DFT results

r2SCAN+rVV10 run on MgGaAlTe2Se2 (space group C2), T = 600 K finished: third- to second-order force ratio F3/F2 in percent at classical thermal displacements = 26, 4ph percentage of the scattering rate of heat-carrying modes = 15, off-diagonal contribution to lattice thermal conductivity in percent = 3
DFT (r2SCAN) run on cubic SrSnO3 (space group Pm-3m) finished: electron Fröhlich coupling constant = 1.91, electron polaron binding energy Ep = 98 meV, m*_pol (electron) = 0.33 m0, Frohlich coupling strength for holes = 5.03, h⁺ polaron binding energy = 272 meV, polaronic hole mass = 7.9 m0